Computed values

Calculations on HfPtSe<sub>3</sub>Te in C2/m with rev-vdW-DF2 yield a volume of 25 Å³/atom. Calculations on a neutral vacant platinum site in Y<sub>2</sub>Pt<sub>2</sub>In<sub>3</sub> in C2/m (28-atom supercell, referenced to the pure elements) with PBEsol yield a formation energy of 2.2 eV. Calculations on a slab model of the (110) surface of IrIn<sub>2</sub> (t ≈ 9 Å, outermost In atoms replaced with Sn) with WC yield a work function of 4.5 eV. With HSE12s, we obtain for a neutral vacant bismuth site (site 1 of 2) in Sc<sub>4</sub>AsBi<sub>3</sub> in Cmmm (32-atom supercell) a density of states within about 0.4 eV of the Fermi level of 0.324 states/eV per atom. With optB88-vdW, we obtain for S substituting for Se in Zn3Se2Te in I-4m2 (1 in 10) (remark: doubtful: it includes the strain energy of another functional's geometry) a substitution energy of -0.4 eV. Calculations on a scandium-for-hafnium substitution (15-fold site) in Hf<sub>2</sub>TiPd<sub>4</sub>As<sub>4</sub> in P1 (site fraction 1/6) with SevenNet-0 (machine-learned potential) yield a substitution energy of -0.7 eV. With HSE06, we obtain for CsKPt<sub>2</sub>O<sub>4</sub> in Amm2 a density of states within about 0.2 eV of the Fermi level of 0.443 states/eV per atom. With LDA, we obtain for PdIn<sub>4</sub> in P4/nbm a density of states within about 0.2 eV of the Fermi level of 0.386 states/eV per atom. Calculations on a (110) film of Li2CdSb (about 7 Å thick, with Tl for the outermost Cd) with HSE06 (remark: doubtful) yield a work function of 3.7 eV. With r2SCAN, we obtain for the Ti<sub>6</sub>MnP<sub>2</sub>(10-10) surface in P-62m (17.6 Å thick) (remark: doubtful) a work function of 3.6 eV. Calculations on neutral oxygen at an interstitial site in Hf<sub>3</sub>Pd<sub>4</sub> in R-3 (28-atom simulation cell, Hf-rich chemical potentials) with r2SCAN (remark: doubtful) yield a formation energy of -3.4 eV. With HSE06+D3(BJ), we obtain for a two-dimensional crystal of In<sub>4</sub>S<sub>3</sub>Se<sub>3</sub> in Pm (2 layers thick) (remark: doubtful) an ionization energy of 4.3 eV. With r2SCAN, we obtain for the LaAu<sub>2</sub>(110) surface in Imma (7.8 Å thick) a surface energy of 1.0 J/m2. Calculations on a neutral O interstitial in MgIrO4 in P21/c (24-atom cell, from the pure elements) with LDA (remark: doubtful: it includes the strain energy of another functional's geometry) yield a formation energy of 0.9 eV. Calculations on the Ba<sub>3</sub>MoO<sub>6</sub>(010) surface in C2/m (6.0 Å thick) with PBEsol yield a calculated band gap of 2.7 eV. Calculations on MnFe<sub>6</sub>Ga in P-6m2 with LDA (remark: doubtful) yield a net magnetic moment of 0.7 μB/atom. Calculations on SrCuO<sub>4</sub> in P-1 with HSE06 yield a formation energy of -1.1 eV/atom. With BEEF-vdW, we obtain for In<sub>8</sub>Bi<sub>4</sub>SeS<sub>3</sub> in C222 (remark: doubtful: it includes the strain energy of another functional's geometry) an energy of mixing from In2BiSe and In2BiS in the I41/amd structure of 1.467 meV/atom. With PBEsol, we obtain for a neutral vacant gallium site in Y<sub>2</sub>ScGaN in P4/mmm (30-atom supercell) a density of states within about 0.4 eV of the Fermi level of 0.681 states/eV per atom. With r2SCAN, we obtain for S substituting for O (site 1 of 3) in FeSeO3F in P21/c (1 in 24) (remark: not the ground state) a lattice constant a of 5.012 Å, a lattice constant b of 5.231 Å, a lattice constant c of 12.52 Å, a mean distance from the doped site to its 2 nearest neighbours of 2.222 Å and a change in volume per atom of 2.272 %. Calculations on Sn2Si7C in R3m with PET-OMAD-S (machine-learned potential) yield a formation energy of 0.2 eV/atom. With vdW-DF3-opt1, we obtain for a neutral tellurium vacancy (V(Te)) (site 2 of 2) in Zn4SSeTe2 in R3m, No. 160 (relative to the pure elements, supercell of 32 atoms) (remark: doubtful: it includes the strain energy of another functional's geometry) a formation energy of 3.1 eV. Calculations on SrLa<sub>5</sub>In<sub>6</sub> in Immm with HSE06 yield a calculated band gap of 0.0 eV. With PBEsol+D3(BJ), we obtain for a strontium-for-sodium substitution in NaH<sub>3</sub>PNO<sub>3</sub> in P6<sub>3</sub> (site fraction 1/6) (remark: doubtful: it includes the strain energy of another functional's geometry) a substitution energy of 1.0 eV. With r2SCAN, we obtain for a neutral vacant cobalt site in Co<sub>2</sub>WSi<sub>3</sub> in P-4m2 (24-atom supercell) a calculated gap between filled and empty levels of 0.000 eV. Calculations on the BeZnTe<sub>2</sub>(010) surface in Pna2<sub>1</sub> (8.2 Å thick) with PBEsol yield an ionization energy of 5.4 eV. Calculations on the RhCo<sub>2</sub>Ni(110) surface in P4mm (7.2 Å thick) with rMS-RPBEl (remark: doubtful: it includes the strain energy of another functional's geometry) yield a surface energy of 2.2 J/m2. With PBEsol, we obtain for the (100) surface of La2Rh2In3 in C2/m (14.1 Å film) a work function of 3.3 eV. With r2SCAN, we obtain for Br substituting for O (site 1 of 4) in TaVO5 in Pnma (1 in 20) a net spin moment of the cell of 1 μB and a largest spin moment on one atom of 0.623 μB. With LDA, we obtain for the MnCoPt<sub>2</sub>Ni<sub>2</sub>(001) surface in P2/m (12.7 Å thick) a work function of 5.4 eV. Calculations on a gallium-for-silicon substitution (site 4 of 4) in Nb<sub>4</sub>IrPd<sub>3</sub>Si<sub>4</sub> in Pm (site fraction 1/8) with HSE06 yield a density of states within about 0.4 eV of the Fermi level of 0.367 states/eV per atom. Calculations on the PtTe(101) surface in P4<sub>2</sub>/mmc (6.8 Å thick) with HSE06 yield a work function of 5.2 eV.